DFT-PBEsol gives a neutral Pd vacancy in V₃Pd₂ in I4/mmm (25-atom cell, V-rich) an E_f of 1.59 eV.
PET-MAD-S 1.6 (machine-learned potential) gives a neutral Sb vacancy (8-fold site) in La₄Sb₃O₄ in C2 (33-atom cell, from the pure elements) an E_f of 0.27 eV.
optB86b-vdW gives a neutral Sc vacancy (site 2 of 2) in YSc₇N₈ in Fm3̄m (32-atom cell, from the pure elements) (remark: doubtful: it includes the strain energy of another functional's geometry) an E_f of 9.97 eV.
PET-OMAD-S (machine-learned potential) gives neutral interstitial Li in PtInF₆ in P1̄ (32-atom cell, from the pure elements) an E_f of -3.41 eV.
MACE-MPA-0 (machine-learned potential) gives a neutral Mn vacancy (3-fold site) in Mn₃ZnC₂ in P6₃/mmc (48-atom cell, from the pure elements) an E_f of 2.01 eV.
DFT-r2SCAN predicts that a neutral Si-on-Zn antisite defect in Zn₂Si₃O₈ in C2/m (26-atom cell, from the pure elements) (remark: doubtful: it includes the strain energy of another functional's geometry) has an E_f of 1.70 eV.
r2SCAN+D3(BJ) predicts that the neutral Se self-interstitial in ordered Hf₀.₇₅Ti₀.₂₅Se₂ in R3̄m (24-atom cell, from the pure elements) (remark: doubtful: the cell, or its vacuum, may be too small for this result) has an E_f of 1.56 eV.
PET-OMat-S (machine-learned potential) gives a neutral Ge-on-Se antisite defect in LaYGeSe in R3m (28-atom cell, from the pure elements) an E_f of 2.78 eV.